Calculated properties

Within TASK, an O vacancy with added H near the Al2O3/Ge(001) interface (depth 0.4 Å into a-Al2O3 above interface 1, the upper Ge(001) face) (remark: one site in one model; includes a wider rearrangement of the stack; its rebonding leaves an atom further out short of a bond; the same calculation in HSE06 missed its lab check) is found to have a transition level above valence band of Ge (+1/-1) of 0.71 eV. Within r²SCAN, an O vacancy with added H and OH near the interface of GeO2 on Ge(001) (distance from interface 1 into the amorphous GeO2: 0.4 Å) (remark: one site in one model; one charge is only metastable; a lower structure may be missing; the same calculation in HSE06 missed its lab check) is found to have a transition level above valence band of Ge (+2/+1) of 0.58 eV, a transition level above valence band of Ge (+2/0) of -0.35 eV and a transition level above valence band of Ge (+1/0) of -1.29 eV.